scalar-relativistic MP2 predicts that an isolated Lu⁰–Os⁰ atom pair (lowest state found, impact parameter b = 0, vs. E_cm) (remark: not checked against measurements) has a classical turning point at 300 eV of 0.971 Å.
r2SCAN ΔSCF on r2SCAN+rVV10 geometries predicts that a surface Ni atom (bonded to H and 5 Si, and to Si of the adsorbate; 0.2 Å above the adsorbate-free surface's top heavy atom) beside intact adsorbed SiH4 on clean NiSi(010) (Pnma setting, b the shortest axis) (adsorbed at a surface density of 0.89 × 10¹⁴ per cm²) (remark: its lab check passed, but had no case like this; the thin slab distorts; the surface is metastable, as it has a lower form; its calibration, in a metal, may not carry over; at best metastable, as a reacted form is lower) has an E_B(Ni 2p3/2) (E_F = 0, calibrated to one experimental line) of 853.23 eV.